compound  system  theory  remark  initial-state Ga 1s core-level shift (CLS) from the mean Ga binding energy in the defect-free film [eV]  initial-state Ga 1s core-level binding energy shift relative to the same atom in the defect-free structure [eV]
amorphous oxide with a metal composition of In:Ga:Zn = 1:4:1  Ga atom (bonded to 4 O; 3.74 Å from the defect) at an O vacancy holding one H (charge -1; as H on metal; the missing O was bonded to 3 Ga and 1 Zn; nearest metals Ga at 1.5 Å, Ga at 1.8 Å, Zn at 2.2 Å, Ga at 2.4 Å and Zn at 3.4 Å)  r2SCAN  not checked against measurements; a learned potential made the glass; it may ionize in a larger cell; metals trap two of the electrons, and in HSE06 such forms are almost never as stable as charge +1; without the cell's charged background, about 0.2 eV higher per unit of positive charge; with the core hole its sign may differ  0.06  -0.19